DFT results

* HgSbAs in #156: PET-OMAD-S (machine-learned potential) polycrystalline shear modulus in the Voigt-Reuss-Hill approximation 12.48 GPa, aggregate Young's modulus Y (VRH) 33.57 GPa, elastic stiffness c11 63.54 GPa, elastic stiffness c12 27.08 GPa, elastic stiffness c13 28.94 GPa, elastic stiffness c33 38.65 GPa